First-principles data

formula	system	method	remark	energy of the substitutional Be above the most stable state of Be there [eV]	energy of the Be interstitial or interstitialcy above the most stable state of Be there [eV]
beryllium interfacial diffusion at the coincidence-lattice interface of Rh(111) against Al-terminated Al₂O₃(0001) in its α phase	3:1 coincidence cell, rotation angle 30°, Al₂O₃ strained by -2.2% and -2.2%	PBEsol	the same calculation in r2SCAN missed its lab check; an idealized interface; the cell's two interfaces act on each other across the thin layer	1.26	0.00